DFT results

Crystal & Symmetry & Case & Method & On-site force constant of Cd (softest direction) [eV/Å²] & On-site force constant of Cd (intermediate direction) [eV/Å²] & On-site force constant of Cd (stiffest direction) [eV/Å²] \\
\hline
3C-SiC & F-43m & Cd on Si's site, charge +1, 3 unpaired electrons & r2SCAN & 12.2 & 12.6 & 12.6 \\
wurtzite ZnO & P63mc & Cd on Zn's site, neutral & r2SCAN & 10.7 & 11.7 & 11.7 \\